Calculated properties

* Cl1 Cu1 F1 H1 (No. 160), (0001) plane strained biaxially by +1%: PET-MAD-S 1.6+D3(BJ) (machine-learned potential) volume per atom 17.2 A^3/atom
* Al1 Au1 Ga2 P4 (No. 6): PET-OMat-S (machine-learned potential) formation energy from the elements -0.25 eV per atom
* gallium telluride, nanosheet: GGA-PBE VBM depth below vacuum 5.30 eV
* Sn3Ge5 (Pm), +4.5% shear strain between [100] and [010]: GFN1-xTB (tight binding) ΔE vs. the undeformed cell 4.076 meV atom⁻¹, shear stress 1.111 GPa
* Ba2 La1 Nb1 O6 (No. 12): GGA-PBEsol electron effective mass m* 0.77 m₀
* Co1 Cu1 Ni1 (No. 156), under uniaxial strain of -1.6% in the [11-20] direction: GGA-PBE lattice parameter a 2.506 Å, unit-cell edge length c 6.227 Å, calculated density 8.985 g/cc, average nearest-neighbor distance ⟨dNN⟩ 2.458 Å, minimum first-shell coordination distance d_min of Co 2.456 Å, d_max from Co to its first coordination shell 2.566 Å
* InGaTe2, sheet: r²SCAN (remark: doubtful: it includes the strain energy of another functional's geometry) formation energy from the elements -0.43 eV per atom
* barium metaplumbate (No. 74), under uniaxial strain of -1% in the [100] direction: DFT-LDA (remark: doubtful) directionally averaged hole effective mass (harmonic mean) 1.539 m₀